{"formula": "gas-phase reaction of PtCl2(CO)2 with SiH2Cl2 giving the oxidative-addition product PtH(SiHCl2)Cl2(CO)2", "xc": "ωB97M-V//ωB97X-D3(BJ)", "remark": "this method missed its lab check on transition metals' reaction enthalpies", "reaction enthalpy ΔHr (298 K) [kJ mol⁻¹]": 11.3, "Gibbs free energy of reaction at 100 °C and 1 bar [kJ mol⁻¹]": 71.2, "Gibbs free energy of reaction at 200 °C and 1 bar [kJ mol⁻¹]": 88.3, "Gibbs free energy of reaction at 300 °C and 1 bar [kJ mol⁻¹]": 105.3, "Gibbs free energy of reaction at 400 °C and 1 bar [kJ mol⁻¹]": 122.3}
{"formula": "splitting of a free AsH2Cl molecule into neutral AsH2 and Cl fragments", "xc": "PBE0-D3(BJ)//ωB97X-D3(BJ)", "remark": "not checked against measurements", "bond dissociation energy at 0 K [eV]": 3.14}
{"formula": "alpha-Al2O3", "case": "complex of a vacancy on the aluminum sublattice and germanium substituting for aluminum, charge 0, spin 1, about C1 symmetry, nucleus: Al with 6 O at 1.82 to 2.00 Å, 1.93 Å from the atom with the most spin", "xc": "r2SCAN on HSE06 geometries", "remark": "the ground state is unsure", "e²qQ/h of ²⁷Al [MHz]": 3.27, "∫(ρ↑ − ρ↓) dV over the atom's Voronoi cell [electrons]": -0.006}
{"formula": "gas-phase reaction HfCp(NMe2)3 + H2O → HfCp(NMe2)2(OH) + HNMe2", "xc": "transition-state theory on ωB97M-V//PBE0-D3(BJ)", "remark": "not checked against measurements; the reactants first form a complex; the barrier from the reactants' complex may be much higher", "log10 of the effective first-order rate constant in s⁻¹ for 100 Pa of coreactant at 200 °C": 2.3, "log10 of the effective first-order rate constant in s⁻¹ for 100 Pa of coreactant at 300 °C": 2.1, "log10 of the effective first-order rate constant in s⁻¹ for 100 Pa of coreactant at 400 °C": 2.1}